Crystal	Symmetry	System	Functional	Result
cation-ordered rocksalt Li3NbO4	-	-	r²SCAN	density ρ 3.99 g/cm^3; energy above the convex hull of competing phases -35 meV atom⁻¹; E_coh per atom 5.44 eV/atom
Y6TeO12	R-3, no. 148	-	r²SCAN+rVV10	total magnetic moment per atom 0.00 Bohr magnetons per atom
HfTi2N2	Immm	-	r²SCAN	ξ0 (clean limit, r2SCAN) 1636 nm; clean-limit London penetration depth 56 nm; r2SCAN-calculated λ × mean-squared phonon energy 709 meV²; Allen-Dynes logarithmic average frequency ωln calculated with the r2SCAN functional 32.3 meV
NaIn(CO3)2	R-3, no. 148	-	r²SCAN	total magnetic moment per atom 0.00 Bohr magnetons per atom
Ca4GeN4	C2/c	-	r²SCAN	mean atomic volume 15.5 Å³ per atom
CuAl2-type Ta2Ni	-	spin-orbit: if heavy	Ziman's formula (on r²SCAN's electron-phonon coupling, with PBEsol's spin-orbit correction)	r2SCAN phonon-limited temperature coefficient of resistivity α at 300 K with any correction for spin-orbit coupling 0.358 % per K
Ca6HfS8	Fm-3m, no. 225	-	HSE	calculated minimum direct band gap 3.29 eV
Hf5TiC5	C2/m, no. 12	-	r²SCAN	E_f -0.94 eV/atom